Q: What does SCAN give for CaF2-type FeSi2?
A: The average DOS within approximately ±0.2 eV of the Fermi level is 0.846 states/eV per atom and the average band velocity magnitude at EF is 4.257 10⁵ m/s.

Q: What does r2SCAN+D3(BJ) give for cubic YRhCuZn in F-43m?
A: The average DOS within approximately ±0.2 eV of the Fermi level is 0.546 states/eV per atom and the average band velocity magnitude at EF is 5.802 10⁵ m/s.

Q: What does PBEsol+SOC give for trigonal V3S4Se2 in P3m1 (same cell size and shape as Sn3S4Se2)?
A: The average DOS within approximately ±0.2 eV of the Fermi level is 1.196 states/eV per atom, the max. atomic spin moment ms is 1.366 μB and the largest orbital moment magnitude on any atom is 0.030 μB.

Q: What does GFN1-xTB (tight binding) give for rhombohedral GeSi7C2 in R3m ((0001) biaxial strain, ε = -2%)?
A: The average DOS within approximately ±0.2 eV of the Fermi level is 0.098 states/eV per atom, the E_strain is 8.935 meV/atom and the mean in-plane stress σ∥ (positive = tensile) is -3.898 GPa.

Task: estimate the optPBE-vdW result for Ba2Rh in Fm-3m (on the lattice of Sr2Rh).
Answer: average DOS within approximately ±0.2 eV of the Fermi level 0.783 states/eV per atom and average band velocity magnitude at EF 4.075 10⁵ m/s

Task: estimate the HSE06 result for orthorhombic NbRh5 in Cmmm ((001) biaxial strain, ε = -1.2%).
Answer: average DOS within approximately ±0.2 eV of the Fermi level 0.486 states/eV per atom, E_strain 6.164 meV/atom and mean in-plane stress σ∥ (positive = tensile) -6.014 GPa

Task: estimate the TASK result for orthorhombic Au3Zn2Al in Cmmm (P = 2.5 GPa).
Answer: average DOS within approximately ±0.2 eV of the Fermi level 0.209 states/eV per atom

Q: What does HSE06 give for orthorhombic CoPtSi2 in Pmn21?
A: The average DOS within approximately ±0.2 eV of the Fermi level is 0.111 states/eV per atom.

Task: estimate the WC result for orthorhombic In4NAs3 in Amm2.
Answer: average DOS within approximately ±0.2 eV of the Fermi level 0.169 states/eV per atom

Q: What does PBEsol give for Ta3Ir2In3 in P-62m?
A: The average DOS within approximately ±0.2 eV of the Fermi level is 0.546 states/eV per atom, the shear modulus (VRH average) is 81.15 GPa, the polycrystalline Young's modulus (Hill) is 212.9 GPa, the elastic modulus C11 is 271.0 GPa, the elastic modulus C12 is 150.2 GPa and the elastic modulus C13 is 125.3 GPa.

Q: What does r2SCAN+rVV10 give for HfSe2 in R-3m (on the lattice of TiSe2)?
A: The average DOS within approximately ±0.2 eV of the Fermi level is 0.109 states/eV per atom.

Q: What does PBEsol give for rhombohedral Hf2Ti2Ru in R-3m (same cell size and shape as Ti2Nb2Ru)?
A: The average DOS within approximately ±0.2 eV of the Fermi level is 0.920 states/eV per atom.